crystal, space group, method, ⁴A2→⁴T2 transition energy of Cr³⁺ [eV], position of the Cr³⁺ ⁴T_1(⁴F) absorption band [eV]
YScO3, Pnma, NEVPT2, 2.104, 3.13
delafossite CuScO2, #166, NEVPT2, 2.07, 3.08
KScO2, #166, NEVPT2, 1.918, 2.91